Calculated properties

Formula & Space group & System & Method & Unpaired-electron count n_unp at a net charge of +1 & Unpaired-electron count n_unp at a net charge of 0 & Unpaired-electron count n_unp at a net charge of -1 \\
\hline
CuPt-ordered In2AsP & R3m, No. 160 & P vacancy defect & r2SCAN+rVV10 with HSE06 band edges & 0.00 & 1 & 0.00 \\